1. GaTi$_{3}$N [Cmcm], (001) face: RPA, on RPBE's structures CO adsorption energy (RPA) -2.26 eV
2. GaRu$_{3}$ [P6$_{3}$/mmc], (0001) face: RPA, on RPBE's structures CO adsorption energy (RPA) -1.58 eV
3. V3Ga2C2 [P63/mmc], (0001) surface, sites: 2: RPA, on RPBE's structures CO adsorption energy (RPA) -0.14 eV
4. Ti7Rh10Ga3 [Cm], (001) surface, sites: 2: RPA, on RPBE's structures CO adsorption energy (RPA) -1.00 eV
5. WTi$_{4}$Sc$_{3}$N$_{8}$ [Cm], (20$\bar{1}$) face, sites: 2: RPA, on RPBE's structures CO adsorption energy (RPA) -1.14 eV
6. In$_{2}$Cu$_{2}$Pd$_{3}$Ni [Fmmm], (111) face, sites: 2: RPA, on RPBE's structures CO adsorption energy (RPA) -1.27 eV
7. SnAl$_{4}$InRh$_{6}$ [Amm2], (001) face: RPA, on RPBE's structures CO adsorption energy (RPA) -1.01 eV
8. Al$_{2}$Ru$_{2}$Si [I4mm], (001) face, sites: 2: RPA, on RPBE's structures CO adsorption energy (RPA) -0.49 eV
9. B2 RhSc, (110) face, sites: 2: RPA, on RPBE's structures CO adsorption energy (RPA) -1.45 eV
10. NiAs-type IrSn [P63/mmc], (10-10) surface, sites: 2: RPA, on RPBE's structures CO adsorption energy (RPA) -1.47 eV
11. ScRu2Al2 [I4/mmm], (001) surface, sites: 2: RPA, on RPBE's structures CO adsorption energy (RPA) -0.58 eV
12. RbAg2Au3 [P6/mmm], (10-11) surface, sites: 2: RPA, on RPBE's structures (remark: relaxed again to a volume 9% larger than its try's) CO adsorption energy (RPA) -0.27 eV